Calculated properties

TiNbVIr (110) (F-43m) (t<sub>film</sub> = 6.5 Å) was studied in DFT-PBEsol, where its vacuum work function equals 4.51 eV.

Ca<sub>3</sub>Zn<sub>2</sub>Ga (110) (P4/mmm) (t<sub>film</sub> = 7.6 Å) was studied in DFT-r2SCAN, where its vacuum work function equals 3.18 eV.

Within DFT-r2SCAN, the (11-20) surface of MnRhAs (P63mc) (4.0 Å film) is found to have a vacuum work function of 4.34 eV.

Within WC, the (110) surface of Mn2FeGe (F-43m) (4.0 Å film) is found to have a vacuum work function of 4.11 eV.

Br substituting for Se (2-fold site) in a sheet of SbGaSe2Te (1 in 8) was studied in TASK (remark: doubtful), where its vacuum work function equals 4.86 eV.

Within mBEEF, the (110) surface of LaY2Cu (P4/mmm) (9.9 Å film) is found to have a vacuum work function of 3.01 eV.

Cr<sub>3</sub>C (001) (Pnma) (t<sub>film</sub> = 6.7 Å) was studied in DFT-PBEsol, where its vacuum work function equals 4.58 eV.

Co<sub>4</sub>Cu<sub>3</sub> (11-20) (R-3m) (t<sub>film</sub> = 6.2 Å) was studied in DFT-r2SCAN, where its vacuum work function equals 4.44 eV.

MnFe<sub>7</sub> (100) (Cmmm) (t<sub>film</sub> = 4.2 Å) was studied in DFT-HSE06, where its vacuum work function equals 3.54 eV.

The (110) surface of AgCu4 (I4/mmm) (7.5 Å film) was studied in DFT-r2SCAN, where its vacuum work function equals 4.47 eV.

Within DFT-PBEsol, Sn<sub>3</sub>SeTe<sub>2</sub> (11-20) (P-3m1) (t<sub>film</sub> = 6.5 Å) (remark: doubtful) is found to have a vacuum work function of 4.30 eV.

Within DFT-r2SCAN, the (100) surface of BaBi5 (Immm) (10.1 Å film) is found to have a vacuum work function of 3.53 eV.

Within DFT-r2SCAN, hcp gold (11-20) (t<sub>film</sub> = 4.3 Å) (remark: doubtful) is found to have a vacuum work function of 5.28 eV. In experiments on Au (Fm-3m), the work function is 5.1 eV (approximate value).

Within DFT-r2SCAN, ordered Hf<sub>0.5</sub>Zr<sub>0.5</sub>B<sub>2</sub> (11-20) (P6/mmm) (t<sub>film</sub> = 7.9 Å) is found to have a vacuum work function of 4.15 eV.

Within DFT-HSE06, a (11-20) film of HfN (about 8 Å thick) is found to have a vacuum work function of 3.66 eV.

AgCu (001) (Cmmm) (t<sub>film</sub> = 6.9 Å) was studied in DFT-PBEsol, where its vacuum work function equals 4.30 eV.